According to r2SCAN, AgAl6 in C2/m has a computed band-gap energy of 0.00 eV.
At the PET-OMAD-S (machine-learned potential) level, Ca2Zn4AlGa3 in C222 shows a mean atomic volume of 18.4 Å³/atom.
At the PBEsol level, MgCdHg4Te6 in P3m1 (+0.5% isotropic strain within the (0001) plane) shows an energy relative to the unstrained structure of 0.393 meV atom⁻¹ and a mean in-plane stress (negative in compression) of 0.364 GPa.
At the PBEsol+U level, cubic MnZrF6 (+0.5% isotropic strain within the (001) plane) shows a maximum atom-resolved spin moment of 4.699 Bohr magnetons.